DFT results

Q: What does vdW-DF2 give for SiMe2(NMe2)2 adsorbed on bare W(110) (coverage 0.88 per nm², intact) (remark: at best metastable, as a reacted form is lower in r2SCAN+rVV10)?
A: The shortest bond from adsorbate N to surface W is 2.72 Å.